1. InGaZnO₄ in a low-density amorphous state at 4.75 g/cm³, In atom (bonded to 4 O and 1 H; to 6 O without the defect; 2.17 Å from the defect) at an O vacancy holding two H (charge 0; as two H on metals; the missing O was bonded to 2 In and 1 Ga; nearest metals Ga at 1.9 Å, In at 2.3 Å, In at 2.3 Å, In at 3.5 Å and Zn at 4.0 Å): LAK on r²SCAN geometries (remark: such values missed their lab check, which had only other elements; a learned potential made the glass) ¹¹⁵In quadrupolar coupling constant C_Q 475 MHz